DFT results

We ran r²SCAN on EuNb2O6 (space group Pnma, #62) and found that its Nb NQCC (absolute value) is 41.9 MHz and its highest Nb NQR frequency is 6.71 MHz.
We ran r²SCAN on Ta3Nb2Pt (space group P4/mmm, #123) and found that its volume-normalized absorption cross section of a small nanosphere in water (400–700 nm) is 15 μm²/μm³ and its volume-normalized absorption cross section of a small nanosphere in water (700–1350 nm) is 3.5 μm²/μm³.
When BiCoTeO6 (space group P-31c, #163) is calculated with r2SCAN+U, the O NQCC (absolute value) is 6.84 MHz and the highest O NQR frequency is 1.92 MHz.
We ran r²SCAN on Sc3CoAl3Si2 (space group P-62m, #189) and found that its plasma frequency is 2.86 eV, its rms band velocity at the Fermi level is 4.16 ×10⁵ m/s, its resistivity–mean free path product (ρλ) is 26.3 ×10⁻¹⁶ Ω m², its lowest plasma frequency ω_p is 2.78 eV, its maximum plasma energy ħω_p is 3.02 eV and its ρλ product along the best axis is 21.6 ×10⁻¹⁶ Ω m².
We ran r²SCAN on TiNb2Zn (space group P4mm, #99) and found that its reflectance (λ = 450 nm) is 57 %, its reflectance (λ = 550 nm) is 56 %, its reflectance (λ = 633 nm) is 59 % and its reflectance (λ = 650 nm) is 60 %.
We ran r²SCAN on K2Zn(SeO3)2 (space group R-3m, #166) and found that its V_zz(K) is -1.29 ×10²¹ V/m², its η of the EFG at K is 0.00, its K NQCC (absolute value) is 1.88 MHz, its highest K NQR frequency is 0.941 MHz, its V_zz(Zn) is -0.55 ×10²¹ V/m² and its η of the EFG at Zn is 0.00.
When LaMo2SbO9 (space group C2/c, #15) is calculated with r²SCAN, the elastic constant C46 is 0.8 GPa.
When Rb3K4LiI8 (space group R-3m, #166) is calculated with r2SCAN+rVV10, the V_zz(Rb) is 1.11 ×10²¹ V/m², the η of the EFG at Rb is 0.77, the Rb NQCC (absolute value) is 3.57 MHz, the highest Rb NQR frequency is 1.96 MHz, the V_zz(Li) is -0.007 ×10²¹ V/m² and the η of the EFG at Li is 0.03.
When Pd2Pt4Ag (space group C2/m, #12) is calculated with r²SCAN, the resistivity × MFP, worst axis is 13.8 ×10⁻¹⁶ Ω m².
When MnN2F4 (space group C2/m, #12) is calculated with r2SCAN+U+rVV10, the total magnetic moment per atom is 0.43 μ_B/atom.
When La4BiSe3 (space group I4/mmm, #139) is calculated with r2SCAN+rVV10, the reflectance (λ = 450 nm) is 23 %, the reflectance (λ = 550 nm) is 23 %, the reflectance (λ = 633 nm) is 20 % and the reflectance (λ = 650 nm) is 18 %.
When Nb3SI6Br (space group P3m1, #156) is calculated with r2SCAN+rVV10, the heat of formation is -0.82 eV per atom.
When Mg3Ni2Si3 (space group Cmcm) is calculated with r²SCAN, the 3d-projected electron count per Ni site in the occupied bands is 9.0, the band center ε_3d − E_F of occupied Ni states is -2.57 eV, the 3p-projected electron count per Si site in the occupied bands is 3.6 and the band center ε_3p − E_F of occupied Si states is -3.55 eV.
When K6NbAs3O (space group P213, #198) is calculated with r2SCAN+rVV10 shifted to the HSE06 gap, the n_∞ is 2.38, the electronic contribution to the dielectric constant is 5.66, the refractive index n (λ = 589 nm) is 3.34, the optical absorption edge at 1 μm⁻¹ (direct transitions only) is 1.98 eV, the calculated E_onset − E_g is 0.23 eV and the optical absorption edge at 10 μm⁻¹ (direct transitions only) is 2.08 eV.
We ran r²SCAN on Y2Ag2Si3 (space group Cmcm, #63) and found that its ⟨q_Bader⟩(Y) is 1.65 e, its ⟨q_Bader⟩(Ag) is -0.49 e and its ⟨q_Bader⟩(Si) is -0.78 e.
We ran r2SCAN+rVV10 on C11H16Cl2HgN4 (space group P-1, #2) and found that its electron mass 17° off the a-axis is 2.8 m_e, its electron effective mass m_e* at 17° from the (001) normal is 3.6 m_e and its electron effective mass at 14° from the b axis is 10 m_e.